Simulation summary

crystal; symmetry; functional; E_g^dir (evGW₀) [eV]
Li₂SrSnSe₄; I4̄2m; evGW0 from r²SCAN; 3.48
Zn₂TeO₅; C2/c; evGW0 from r²SCAN; 4.16
ScAl₃N₄; Cm; evGW0 from r²SCAN; 5.76
stillwellite-type SrBPO₅; -; evGW0 from r²SCAN; 9.29
P₂Cl₄; P2₁/c; evGW0 from r²SCAN; 4.25
cubic perovskite YAlO₃; -; evGW0 from r²SCAN; 6.16
Al4B6O15; R3; evGW0 from r²SCAN; 9.93
HgSH; P21/c; evGW0 from r²SCAN; 3.27
ZnAl₂O₄ spinel; -; evGW0 from r²SCAN; 7.61
Mg₂TeO₅; C2/c; evGW0 from r²SCAN; 6.00
wolframite InTaO4; P2/c; evGW0 from r²SCAN; 6.15
YAl₃N₄; Cm; evGW0 from r²SCAN; 4.84
ScAlO₃; Pm3̄m; evGW0 from r²SCAN; 4.84
C₂H₆S₂; P2₁/c; evGW0 from r²SCAN; 6.87